Within r2SCAN with spin–orbit coupling, Fr₂SiS₃ (C2/m) is found to have an Eg (r2SCAN+SOC) of 3.36 eV.
Within r2SCAN, CaMgAg₂Ga₂ (P3̄m1) is found to have a 3d-projected local density of states at the Fermi level per eV per calcium atom of 0.44, a 4d-projected local density of states at the Fermi level per eV per silver atom of 0.058, a 4s-projected local density of states at the Fermi level per eV per gallium atom of 0.034 and a 4p-projected local density of states at the Fermi level per eV per gallium atom of 0.64.
Within r2SCAN, Ag₅SbS₄Cl₂ (Amm2) is found to have a computed smallest direct band-gap energy Eg,dir of 1.07 eV and a computed SOC-corrected band gap of 1.06 eV.
Within r2SCAN+U, alluaudite Na₂MnFe₂(PO₄)₃ is found to have a principal EFG component Vzz at the Mn site of 3.16 ×10²¹ V/m², a ηQ(Mn) of 0.58, an abs(CQ) for Mn of 25.2 MHz, a position of the highest-frequency peak in the manganese NQR spectrum of 7.14 MHz, a principal EFG component Vzz at the Fe site of 6.33 ×10²¹ V/m² and a ηQ(Fe) of 0.30.
Within r2SCAN+rVV10, La2InGaTe5 (Cmc21) is found to have a DOS(EF) of 0.13 per eV per atom.
Within r2SCAN+rVV10, RbPu2Br7 (Cmmm) is found to have an electron effective mass along [010] of 2.9 m₀ and a me* along a of 7.4 m₀.
Within r2SCAN, the 193Ir Mössbauer spectrum of MgHfIrCu (F-43m) is found to have an Ir isomer shift relative to Ir metal of 1.92 mm/s and an Ir Mössbauer ΔEQ of 0.00 mm/s.
CsTi2OSe2 (P4/mmm) was studied in r2SCAN, where its computed band-gap energy equals 0.00 eV.
LiC₃O₃N₃H₃Cl (R3m) was studied in r2SCAN+rVV10, where its hull distance equals 0.0 meV per atom, its crystal binding energy relative to isolated atoms equals 4.92 eV atom⁻¹ and its density equals 1.81 g/cm^3.
Within r2SCAN with spin–orbit coupling, RbScGeS₃ (P2₁/m) is found to have an energy separation of the spin-split valence bands of 0.00 meV, an α (VB spin splitting) of 0.00 eV Å, a SOC-induced conduction-band spin splitting of 0.00 meV and a spin-splitting strength α in the conduction band of 0.00 eV Å.
Within r2SCAN+rVV10, TlSn2Br5 (I4/mcm) is found to have a pressure coefficient of the band gap dE_g/dP of -73.0 meV/GPa, a computed dE_g/d ln V of 1.35 eV, a computed direct band gap deformation potential ∂Eg,dir/∂ln V of 2.44 eV and a bulk modulus of 18.6 GPa.
Within r2SCAN, CrRh2Zn (Fm-3m) is found to have a plasma energy ħω_p of 2.31 eV, an rms band velocity at the Fermi level of 2.71 ×10⁵ m/s and a bulk resistivity × electron mean free path of 33.9 ×10⁻¹⁶ Ω m².
Ni₅Zn₂Ga (I4/mmm) was studied in r2SCAN, where its shortest Ni–Ga distance equals 2.46 Å, its minimum Ni–Ni interatomic distance equals 2.46 Å and its shortest Ni–Zn distance equals 2.47 Å.
Fe₆GaSi (P4/mmm) was studied in r2SCAN, where its magnetization equals 1.80 T and its spin polarization P at the Fermi energy equals -37 %.
Sc₁₁Mg₉Zn₄ (Cmmm) was studied in r2SCAN, where its shortest Sc–Zn distance equals 2.80 Å, its shortest Mg–Zn distance equals 2.91 Å and its shortest Sc–Mg distance equals 3.06 Å.
Within r2SCAN, Sc₂Zn₃Ga₂ (C2/m) is found to have an average QTAIM charge of Sc of 1.50 e, an average QTAIM charge of Zn of -0.45 e and an average QTAIM charge of Ga of -0.82 e.